Simulation summary

Compound, Space group, Case, Theory, Result
Ba2PdCu3Sb4, P-4m2, "neutral Ba vacancy, 30-atom cell", HSE, N(E) within ~0.4 eV of EF 0.362 states/eV per atom
Pd₃S₈, R3̄, "neutral hydrogen interstitial, cell size N_atoms = 33", BEEF-vdW, N(E) within ~0.4 eV of EF 0.482 states/eV per atom
AsPSc₂, P4/mmm, "neutral lithium interstitial, cell size N_atoms = 32", r²SCAN, N(E) within ~0.4 eV of EF 0.141 states/eV per atom
Cd₂Th, P6/mmm, "indium-for-cadmium substitution, 16.7% In substitution", GGA-PBEsol, N(E) within ~0.4 eV of EF 0.738 states/eV per atom
Mo₆NbTi, Amm2, "neutral titanium on the niobium site, cell size N_atoms = 32", r²SCAN, N(E) within ~0.4 eV of EF 0.666 states/eV per atom
Al₃Au₂In, P4̄m2, "magnesium-for-indium substitution, 1/4 substitution", r²SCAN, N(E) within ~0.4 eV of EF 0.295 states/eV per atom
Co₄Ge₄NbZr, Cmmm, -, SOGGA, N(E) within ~0.4 eV of EF 0.709 states/eV per atom; formation energy referenced to the I4/mmm phases of Co₂ZrGe₂ and Co₂NbGe₂ 0.750 meV/atom
Sr2Rh5Zn5, Pmmm, "neutral Rh vacancy (next to 3 Rh and 5 Zn), 24-atom cell", HSE12, N(E) within ~0.4 eV of EF 0.332 states/eV per atom
Ti4WGe3, C2/c, "neutral Ge vacancy (next to 8 Ti and 2 W), 32-atom cell", SCAN+rVV10, N(E) within ~0.4 eV of EF 0.798 states/eV per atom
N₂PSnZr₄, P6̄m2, -, r²SCAN, N(E) within ~0.4 eV of EF 0.374 states/eV per atom
HfMo₃Nb₂, P4/mmm, -, r²SCAN, N(E) within ~0.4 eV of EF 1.015 states/eV per atom
S₃Sc₈Se₃Sn₂, C2/m, -, HSE, N(E) within ~0.4 eV of EF 0.351 states/eV per atom; formation energy referenced to the Cmmm phases of Sc₄SnSe₃ and Sc₄SnS₃ 13.82 meV/atom
purple plague (AuAl₂), -, "tin-for-gold substitution, 12.5% Sn substitution", HSE, N(E) within ~0.4 eV of EF 0.203 states/eV per atom
RuSc₂Zn₄, P4/nmm, "zirconium-for-scandium substitution (10-fold site), 1/8 substitution", vdW-DF2, N(E) within ~0.4 eV of EF 0.440 states/eV per atom
Al₇GeTi₄, P1̄, near configuration, LDA, N(E) within ~0.4 eV of EF 0.528 states/eV per atom
Ge₂Rh₄Zn, P4/mmm, -, HSE, N(E) within ~0.4 eV of EF 0.277 states/eV per atom
AgAl₉CuTi, P4mm, -, HSE12s, N(E) within ~0.4 eV of EF 0.334 states/eV per atom
MgZrAuAg, F-43m, "Ta substituting for Zr, 1 in 8", HSE, N(E) within ~0.4 eV of EF 0.363 states/eV per atom
Ti, C2/m, "Hf substituting for Ti (site 1 of 2), 1 in 36", GGA-PBEsol, N(E) within ~0.4 eV of EF 1.427 states/eV per atom
Be₁₇Ta₂, R3̄m, -, WC, N(E) within ~0.4 eV of EF 0.176 states/eV per atom
BiCa₅Si₂, Fmmm, -, r²SCAN-L, N(E) within ~0.4 eV of EF 0.307 states/eV per atom
MoNbSe₃Te, P3̄m1, "antimony-for-tellurium substitution, 1/6 substitution", r²SCAN+SOC, N(E) within ~0.4 eV of EF 0.442 states/eV per atom
L10 MnPt, -, "vanadium-for-platinum substitution, 1/16 substitution", AM05, N(E) within ~0.4 eV of EF 0.729 states/eV per atom; degree of spin polarisation around EF 5.34 %; total spin magnetic moment of the cell 1.179 Bohr magnetons; largest atomic spin magnetic moment 3.347 Bohr magnetons
C15 Cr₂Ta, -, "magnesium-for-tantalum substitution, 1/8 substitution", r²SCAN, N(E) within ~0.4 eV of EF 0.713 states/eV per atom